{"formula": "CoGaV3Se8", "sg": "R3m, #160", "xc": "r²SCAN", "mean phonon frequency (Co) [cm-1]": 176, "mean phonon frequency (Ga) [cm-1]": 177, "mean phonon frequency (V) [cm-1]": 231, "mean phonon frequency (Se) [cm-1]": 157}
{"formula": "Ca2TaWO6", "sg": "R3", "xc": "r2SCAN+U", "mean phonon frequency (Ca) [cm-1]": 197, "mean phonon frequency (Ta) [cm-1]": 184, "mean phonon frequency (W) [cm-1]": 170, "mean phonon frequency (O) [cm-1]": 421}
{"formula": "Sr2Hf3O8", "sg": "C2/m, #12", "xc": "r²SCAN", "mean phonon frequency (Sr) [cm-1]": 146, "mean phonon frequency (Hf) [cm-1]": 160, "mean phonon frequency (O) [cm-1]": 432}
{"formula": "A-type europium(III) oxide", "xc": "r²SCAN", "mean phonon frequency [cm-1]": 266, "Debye temperature of the mean phonon frequency [K]": 510, "widest phonon gap [cm-1]": 0, "zero point energy [meV/atom]": 49.4, "isochoric specific heat at 298 K [J/(g K)]": 0.302}
{"formula": "Rb2MoS4", "sg": "Pnma", "xc": "r2SCAN+rVV10", "mean phonon frequency (Rb) [cm-1]": 70, "mean phonon frequency (Mo) [cm-1]": 236, "mean phonon frequency (S) [cm-1]": 217}
{"formula": "MnV2Se4", "sg": "C2/m, #12", "xc": "r²SCAN", "mean phonon frequency (Mn) [cm-1]": 139, "mean phonon frequency (V) [cm-1]": 218, "mean phonon frequency (Se) [cm-1]": 153}
{"formula": "NaNbS2", "sg": "P63/mmc, #194", "xc": "r²SCAN", "mean phonon frequency (Na) [cm-1]": 187, "mean phonon frequency (Nb) [cm-1]": 217, "mean phonon frequency (S) [cm-1]": 292}
{"formula": "AlB2-type CrB2", "sg": "P6/mmm", "xc": "r²SCAN", "mean phonon frequency (Cr) [cm-1]": 246, "mean phonon frequency (B) [cm-1]": 653}
{"formula": "alpha-zinc pyrovanadate", "xc": "r²SCAN", "mean phonon frequency (Zn) [cm-1]": 176, "mean phonon frequency (V) [cm-1]": 414, "mean phonon frequency (O) [cm-1]": 433}
{"formula": "K7Fe5S10", "sg": "C2/c", "xc": "r2SCAN+rVV10", "mean phonon frequency (K) [cm-1]": 114, "mean phonon frequency (Fe) [cm-1]": 199, "mean phonon frequency (S) [cm-1]": 218}
{"formula": "ordered Cs0.75Rb0.25Cl", "sg": "Cmmm, #65", "xc": "r2SCAN+rVV10", "mean phonon frequency (Cs) [cm-1]": 57, "mean phonon frequency (Rb) [cm-1]": 68, "mean phonon frequency (Cl) [cm-1]": 111}
{"formula": "α-diplatinum silicide", "xc": "r²SCAN", "mean phonon frequency (Pt) [cm-1]": 124, "mean phonon frequency (Si) [cm-1]": 323}